Si3N4/Al0.25Ga0.75N (polar faces), added Se atom (bonded to 2 Si at 2.29 Å and 1 Al at 2.38 Å; 1.4 Å into the amorphous Si3N4 from the interface at the metal face (0001) of Al0.25Ga0.75N) at an N dangling bond (backed by two Si and one Al) with Se in place of the N (charge +1; spin moment 1 μB; 1.4 Å into the amorphous Si3N4 from the interface at the metal face (0001) of Al0.25Ga0.75N) in a stack / HSE06 hybrid DFT (remark: one small model of the interface; its carriers may lie in a trap of the stack's own) / q_Se (IAO, ground state) -0.17 e